| compound | space group | method | remark | result |
|---|---|---|---|---|
| LiAlS2 | Pna21 | r2SCAN | - | cell volume per atom 19.9 Å³/atom |
| TlBiSb | P-6m2 | r2SCAN | - | magnetic moment per atom 0.00 μB/atom |
| PbGe2S3 | Ama2 | vdW-DF3-opt2 | - | formation energy per atom -0.39 eV per atom |
| NaCu2Se2 | P4_2/m | r2SCAN+rVV10 | - | magnetic moment per atom 0.00 μB/atom |
| NaICl4 | P4/mbm | HSE06 | - | calculated band-gap energy 3.19 eV |
| TbFe2B2 | I4/mmm | PBEsol | 4f moments left out | largest site-resolved magnetic moment 0.64 Bohr magnetons; magnetisation μ0M 0.00 T; spin polarization ratio at the Fermi energy (absolute value) 0.0 %; magnetic energy difference ΔE = E_other − EFM (lowest-energy other order) -6 meV per magnetic atom |
| BiSbCI2 | P3m1 | r2SCAN+rVV10 | - | calculated band-gap energy 0.00 eV |
| SbB3O6 | C2 | at 0 K, r2SCAN | - | largest clamped electro-optic coefficient 6.38 pm/V; maximum clamped electro-optic figure of merit n³r 38.3 pm/V; best-direction ratio of clamped n³r to the dielectric constant along the field 3.77 pm/V |